Computed values

[r²SCAN ΔSCF on r²SCAN+rVV10 geometries] hydroxyl-terminated monoclinic HfO₂ (-111) (terminal OH: 2.3 nm⁻², bridging OH: 2.3 nm⁻², H₂O: 2.3 nm⁻²), Br atom (bonded to Hf of the surface; accepting 2 H bonds from O) of reacted HBr (split into Br (on Hf) and H (on O)), adsorption density 0.76 nm⁻² (remark: not checked against measurements; other products may be lower): Br 3d5/2 core-level shift (CLS) from the line of Br bound to H in gas-phase HBr = -4.06 eV, Br 3d5/2 BE shift, initial-state part (reference: Br bonded to H in gas-phase HBr) = -1.76 eV, Br 3d5/2 BE shift due to final-state effects, referenced to Br bound to H in HBr vapor = -2.30 eV
[PBEsol ΔSCF on r²SCAN+rVV10 geometries] Ir(111), with a quarter layer of O in fcc hollows (2×2), Br atom (bonded to 3 Ir of the surface; Br-surface Ir 2.60 to 2.62 Å) of reacted SiBr4 (split into Br2Si (on Ir and O) and 2 × Br (on Ir)), coverage 0.98 per nm² (remark: not checked against measurements; other products may be lower): BE(Br 3d5/2) + Φ(adsorbate-free surface) − BE(Br 3d5/2, Br bonded to Si in SiBr₄ gas) = -1.65 eV
[PBEsol ΔSCF on r²SCAN+rVV10 geometries] a-Si₂N₂O whose surface holds 1.7 NH₂, 3.4 OH and 3.4 NH per nm², Br atom (no bond to the surface; accepting 3 H bonds from N, accepting an H bond from O) of reacted HBr (split into Br (with no bond to the surface) and H (on N)), adsorption density 0.85 nm⁻² (remark: not checked against measurements; one small patch, and a learned potential made the glass; the surface is metastable, as it has a lower form; other products may be lower): Br 3d5/2 core-level shift (CLS) from the line of Br bound to H in gas-phase HBr = -4.87 eV
[r²SCAN ΔSCF on r²SCAN+rVV10 geometries] bare Rh(111), Br atom (bonded to Si) of intact adsorbed SiBr4, coverage 1.01 per nm² (remark: not checked against measurements; at best metastable, as a reacted form is lower; a charge-transfer final state, so the main line may lie higher): BE(Br 3d5/2) + Φ(adsorbate-free surface) − BE(Br 3d5/2, Br bonded to Si in SiBr₄ gas) = -1.11 eV, Br 3d5/2 BE shift due to final-state effects, referenced to Br bound to Si in SiBr₄ vapor (WF of the adsorbate-free surface added to the BE) = -2.35 eV